When hexagonal InV<sub>4</sub>MgN<sub>2</sub> (P-6m2) is calculated with r²SCAN, the density is 5.962 g/cm³, the mean distance to the nearest neighbour is 2.226 Å, the lattice constant a is 2.958 Å, the lattice constant c is 13.63 Å and the mean distance from the V site to its 3 nearest neighbours is 1.997 Å.
We ran r²SCAN on zircon-type LuVO4 (I41/amd) and found that its density is 6.248 g/cm³, its mean distance to the nearest neighbour is 1.800 Å, its lattice constant a is 7.033 Å, its lattice constant c is 6.230 Å and its mean distance from Lu to its 8 nearest neighbours is 2.331 Å. Experimentally, LuVO4 (I41/amd) has a density of 6.266 g/cm³ (zircon-type, single crystal, 296 K, X-ray density, single-crystal X-ray diffraction) and a = 7.024, c = 6.232 Å (zircon type).
We ran GGA-PBEsol on Ba3As2 (P-3m1) and found that its density is 5.106 g/cm³, its mean distance to the nearest neighbour is 3.306 Å, its lattice constant a is 5.537 Å and its mean distance from Ba to its 11 nearest neighbours is 3.683 Å. In experiments on Ba3As2 (phase not stated), the density is 4.1 g/cm³ (288 K).
We ran r²SCAN on Ga5AlN6 (P31m) and found that its density is 5.675 g/cm³, its mean distance to the nearest neighbour is 1.921 Å, its lattice constant a is 5.489 Å, its lattice constant c is 5.154 Å and its mean distance from the N site to its 4 nearest neighbours is 1.938 Å.
When hexagonal AlGaCu<sub>2</sub>Zr<sub>2</sub> (P-6m2) is calculated with r²SCAN, the density is 6.756 g/cm³, the mean distance to the nearest neighbour is 2.597 Å, the lattice constant a is 4.220 Å, the lattice constant c is 6.474 Å and the mean distance from the Cu site to its 11 nearest neighbours is 2.849 Å.
We ran r²SCAN on tetragonal InAgRh<sub>2</sub> (P4/mmm) and found that its density is 11.10 g/cm³, its mean distance to the nearest neighbour is 2.739 Å, its lattice constant a is 3.182 Å, its lattice constant c is 6.330 Å and its mean distance from the Ag site to its 8 nearest neighbours is 2.775 Å.
We ran GGA-PBEsol on rhombohedral SnHg<sub>2</sub>Pb<sub>4</sub>Te<sub>7</sub> (R3m) and found that its density is 8.535 g/cm³, its mean distance to the nearest neighbour is 3.118 Å, its lattice constant a is 4.466 Å, its lattice constant c is 75.77 Å and its mean distance from the Hg site to its 6 nearest neighbours is 3.053 Å.
We ran r²SCAN on BaCaAsBr (R-3m) and found that its density is 3.935 g/cm³, its mean distance to the nearest neighbour is 3.095 Å, its lattice constant a is 4.995 Å and its mean distance from the As site to its 4 nearest neighbours is 3.000 Å.
We ran r²SCAN on orthorhombic Al<sub>2</sub>Ru (Cmcm) and found that its density is 6.248 g/cm³, its mean distance to the nearest neighbour is 2.568 Å, its lattice constant a is 3.142 Å, its lattice constant b is 12.67 Å, its lattice constant c is 4.139 Å and its shortest distance from Ru to another atom is 2.548 Å. Experimentally, Al2Ru (Fddd) has a density of 6.206 g/cm³ (X-ray).
When Al3NiPt4 (I4/mmm) is calculated with r²SCAN, the density is 13.74 g/cm³, the mean distance to the nearest neighbour is 2.655 Å, the lattice constant a is 5.613 Å, the lattice constant c is 7.056 Å, the mean distance from Ni to its 12 nearest neighbours is 2.706 Å and the mean distance from Al to its 12 nearest neighbours is 2.706 Å.
When Rb6OPo2 (P-3m1) is calculated with r²SCAN, the density is 4.452 g/cm³, the mean distance to the nearest neighbour is 2.987 Å, the lattice constant a is 7.985 Å, the lattice constant c is 6.394 Å and the mean distance from the Rb site to its first shell of neighbours is 2.739 Å.
We ran r²SCAN on trigonal VZrCSi (P-3m1) and found that its density is 5.521 g/cm³, its mean distance to the nearest neighbour is 2.276 Å, its lattice constant a is 3.163 Å, its lattice constant c is 12.65 Å and its mean distance from the Zr site to its 3 nearest neighbours is 2.261 Å.
We ran r²SCAN on RuPtNiAl3 (P4mm) and found that its density is 9.185 g/cm³, its mean distance to the nearest neighbour is 2.544 Å, its lattice constant a is 3.032 Å, its lattice constant c is 8.571 Å and its mean distance from the Pt site to its 14 nearest neighbours is 2.787 Å.
When triclinic InLi<sub>2</sub>RbBr<sub>5</sub>Cl (P1) is calculated with r²SCAN, the density is 3.353 g/cm³, the mean distance to the nearest neighbour is 2.693 Å, the lattice constant a is 6.748 Å, the lattice constant b is 6.760 Å, the lattice constant c is 8.872 Å and the mean distance from Cl to its 3 nearest neighbours is 2.572 Å.
We ran r²SCAN on rhombohedral BiZnAsSe (R3m) and found that its density is 5.992 g/cm³, its mean distance to the nearest neighbour is 2.549 Å, its lattice constant a is 4.033 Å, its lattice constant c is 25.27 Å and its mean distance from the Bi site to its 4 nearest neighbours is 2.996 Å.
We ran r²SCAN on orthorhombic CuTi<sub>4</sub>AgPt<sub>4</sub> (Pmm2) and found that its density is 12.45 g/cm³, its mean distance to the nearest neighbour is 2.729 Å, its lattice constant a is 2.783 Å, its lattice constant b is 3.780 Å, its lattice constant c is 14.49 Å and its mean distance from Cu to its 12 nearest neighbours is 2.725 Å.